First-principles data

SiCO glass without hydrogen (carbon content 9 at.%, represented by Si42C10O64), reaction Si-C + HCl → Si-Cl + H-C of one molecule with one Si-C bond, at one 1.97 Å bond picked for a low transition state, with the attacked Si bonded to 2 O and 2 C, and the leaving C to 4 Si at angles of 84°, 104° and 129° to the bond, before the molecule comes by r2SCAN+rVV10 (remark: the glass is a bond-switching model) => Bader charge of the attacked Si 3.02 e, Bader charge of the leaving C -2.68 e